DFT results

Task: estimate the LAK with a full core hole on r²SCAN geometries result for an O atom (neighbours Ga at 1.82 Å (which has 4 O), Ga at 1.91 Å (5 O), Ga at 1.93 Å (5 O); 2.64 Å from the defect) at an O vacancy (charge +2; the missing O was bonded to 3 Ga; nearest metals Ga at 2.6 Å, Ga at 2.8 Å, Ga at 2.8 Å, Ga at 3.0 Å and Ga at 3.2 Å) in amorphous Ga2O3 (1 eV broadening, energy scale calibrated to ZnO's measured peak) (remark: such values missed their lab check; a learned potential made the glass).
Answer: onset of the O K-edge absorption (where the cross-section reaches 0.25 Mb) 532.66 eV, centroid of the O K-edge absorption (over 528 to 548 eV) 538.88 eV, peak energy of the O K-edge absorption (1st of 3 peaks) 534.7 eV, peak energy of the O K-edge absorption (2nd of 3 peaks) 538.2 eV and peak energy of the O K-edge absorption (3rd of 3 peaks) 544.8 eV

Task: estimate the LAK with a full core hole on r²SCAN geometries result for an O atom (neighbours In at 2.05 Å (which has 5 O), In at 2.08 Å (5 O), In at 2.20 Å (6 O); 2.98 Å from the defect) at an O vacancy (charge +2; the missing O was bonded to 1 In, 1 Ga and 2 Zn; nearest metals Zn at 2.0 Å, Zn at 2.3 Å, In at 2.6 Å, Ga at 2.6 Å and In at 3.3 Å) in a-InGaZnO (In:Ga:Zn = 3:1:2) (1 eV broadening, energy scale calibrated to ZnO's measured peak) (remark: such values missed their lab check; a learned potential made the glass).
Answer: onset of the O K-edge absorption (where the cross-section reaches 0.25 Mb) 530.51 eV, centroid of the O K-edge absorption (over 528 to 548 eV) 538.30 eV, peak energy of the O K-edge absorption (1st of 5 peaks) 532.8 eV, peak energy of the O K-edge absorption (2nd of 5 peaks) 535.6 eV, peak energy of the O K-edge absorption (3rd of 5 peaks) 538.5 eV and peak energy of the O K-edge absorption (4th of 5 peaks) 540.6 eV